First-principles data

WC gives cubic Pt6AlGa (Fm-3m, #225) (1/1 superlattice) a density of states within about 0.4 eV of the Fermi energy of 0.594 states/eV per atom.

GGA-PBEsol gives tetragonal Ti4CO2N (P4/mmm, #123) (2/2 superlattice) a volume of 9.5 Å³ per atom.

MS0 gives tetragonal AuInGeSe4 (I-4, #82) (remark: doubtful: it includes the strain energy of another functional's geometry) an E_f of -0.28 eV/atom.

Stillinger-Weber (force field) gives trigonal Hg5ZnSeSTe4 (P3m1, #156) (1/1 superlattice) a c44 of 15.79 GPa, a largest normal-mode wavenumber at the simulation cell's Brillouin-zone center of 321.4 1/cm, a ν_H of 0.344, a polycrystalline longitudinal elastic wave velocity v_l of 3.054 km s⁻¹, a polycrystalline transverse sound velocity of 1.490 km s⁻¹ and a θ_D from elastic constants of 159.9 K.

GGA-PBEsol gives monoclinic Co4NiPt (P21/m, #11) (4/4 superlattice) a net magnetic moment μ of 1.29 μ_B/atom.

SCAN predicts that VW2Si3C6 (P3m1) has a density of states within about 0.4 eV of the Fermi energy of 0.383 states/eV per atom.

TASK gives orthorhombic WIrCo2 (Amm2, #38) a net magnetic moment μ of 0.46 μ_B/atom.

HSEsol gives orthorhombic Hf2I5Br (Amm2, #38) a theoretical energy band gap of 0.00 eV.

r2SCAN+D4 gives rhombohedral Cd2Ga2O5 (R3m, #160) a theoretical energy band gap of 0.35 eV.

GGA-PBEsol gives CsAg2I2Br (Cmcm) an E_f of -0.85 eV/atom.

HSE predicts that monoclinic Zn4Ga2MgAl (C2/m, #12) (1/1 superlattice) has an E_f of 0.01 eV/atom.

GGA-PBEsol gives antiperovskite Sc3InN a density of states within about 0.4 eV of the Fermi energy of 0.452 states/eV per atom.